compound & space group & functional & result \\
\hline
tetragonal Tl$_{2}$PbSn & P4mm & r²SCAN+rVV10 & atomic volume 29.2 Å3/atom \\
tetragonal Ti$_{5}$TaSn$_{2}$ & P-4m2 & r2SCAN meta-GGA & volume dependence of the magnetic moment, ∂ln m/∂ln V 2.27; bulk modulus (K) 123 GPa \\